First-principles data

Formula  Case  Method  Remark  Mean internuclear distance r of the bonds taking part in the stretch [Å]
SiO2 (amorphous, surface OH: 4.1 nm⁻²)  band of the Si-O stretch of OH bonded to Si (mixed with the bend of OH bonded to Si; motion of the slab's own bonds; the higher in wavenumber of 2 such; one mode per cell) at the reacting site before the step O-H* + Hf(NEtMe)4 → O-Hf(NEtMe)3* + HNEtMe, supercell cross-section 1.5 nm²  rev-vdW-DF2  one small patch, and a learned potential made the glass  1.607